| Crystal | Space group | Case | Method | Remark | Result |
|---|---|---|---|---|---|
| ordered Zr0.5Ti0.5N | Pmmn, orthorhombic | (010) facet, 6.7 Å thick layer | PBEsol | - | electronic density of states near the Fermi level (within about 0.2 eV) 0.384 states/eV per atom |
| PdMg3 | Pm-3m, cubic | (111) facet, 9.6 Å thick layer | LDA | doubtful | electronic density of states near the Fermi level (within about 0.2 eV) 0.439 states/eV per atom |
| Ti2CN | R-3m, rhombohedral | - | PBEsol | - | electronic density of states near the Fermi level (within about 0.2 eV) 0.322 states/eV per atom; average Fermi velocity 6.147 10⁵ m/s |
| Rh3Te4 | C2/m, monoclinic | (001) facet, 17.8 Å thick layer | PBEsol | - | electronic density of states near the Fermi level (within about 0.2 eV) 0.686 states/eV per atom |
| SrRh2Ge2 | I4/mmm, tetragonal | (101) facet, 7.9 Å thick layer | r2SCAN | - | electronic density of states near the Fermi level (within about 0.2 eV) 0.662 states/eV per atom |
| NbSSe | P63mc | sheet, 4 layers | LDA | - | electronic density of states near the Fermi level (within about 0.2 eV) 0.906 states/eV per atom |
| B2 HfCo | Pm-3m, cubic | (110) facet, 11.0 Å thick layer | rev-vdW-DF2 | not the ground state | electronic density of states near the Fermi level (within about 0.2 eV) 0.789 states/eV per atom; largest on-site spin moment 0.000 Bohr magnetons |
| rock-salt TiN | Fm-3m | (001) surface, 6.4 Å film | PBE | - | electronic density of states near the Fermi level (within about 0.2 eV) 0.408 states/eV per atom |
| oP10-iron tetraboride | - | - | PBEsol | - | electronic density of states near the Fermi level (within about 0.2 eV) 0.367 states/eV per atom |
| Ca3GaAl2Sb | Imm2, orthorhombic | (100) facet, 4.3 Å thick layer | r2SCAN+D3(BJ)-ATM | - | electronic density of states near the Fermi level (within about 0.2 eV) 0.644 states/eV per atom |
| tetragonal FeTe | P4/nmm | sheet, 2 layers | PBE+D3(BJ) | - | electronic density of states near the Fermi level (within about 0.2 eV) 0.568 states/eV per atom; spin polarization P close to the Fermi level 9.09 %; largest on-site spin moment 1.999 Bohr magnetons |
| PdSi (palladium monosilicide) | - | (100)-oriented film, thickness ≈ 11 Å | r2SCAN | - | electronic density of states near the Fermi level (within about 0.2 eV) 0.388 states/eV per atom |